DFT results

| formula | functional | remark | surface reaction energy ΔE, each adsorbate in its own cell [eV] |
|---|---|---|---|
| surface dissociation step HCN* + * → CN* + H* on Si/Ti-terminated Ti₅Si₃(0001) | r2SCAN+rVV10//rev-vdW-DF2 | not checked against measurements; run without spin, with rev-vdW-DF2's change with spin added; the program warned about an electronic state | -0.15 |